* tetragonal ordered Sn0.25Si0.25Ge0.5 (P-4m2): r²SCAN+SOC (remark: doubtful: it includes the strain energy of another functional's geometry) energy of mixing from SiGe and SnGe in the F-43m structure 49.31 meV/atom
* Sn3SiGe4 (P-43m): SevenNet-0 (machine-learned potential) energy of mixing from SiGe and SnGe in the F-43m structure 17.73 meV/atom
* cubic ordered Sn0.125Si0.375Ge0.5 (P-43m): r²SCAN (remark: doubtful: it includes the strain energy of another functional's geometry) energy of mixing from SiGe and SnGe in the F-43m structure 39.35 meV/atom